First-principles data

According to ωB97X-D3(BJ), the post-reaction complex of the gas-phase protolysis Si(OCH3)2(OH)2 + H2O → Si(OCH3)(OH)3 + CH3OH (S = 0) has a separation of the hydrogen and oxygen atoms between which the reaction forms a bond of 0.97 Å and a MBO(H–O) for the bond formed during the reaction of 0.95.